DFT results

## La4N2O3 (C2/m), +2.4% biaxial strain in the (001) plane
HSE06 results
calculated band gap: 2.77 eV

## CrO (P42/mmc)
LDA results
volume: 10.0 Å³ per atom